Simulation summary

| Crystal | Space group | Method | N(E) within ~0.2 eV of EF [states/eV per atom] |
|---|---|---|---|
| Ni3Sb | P63/mmc | DFT-LDA | 0.803 |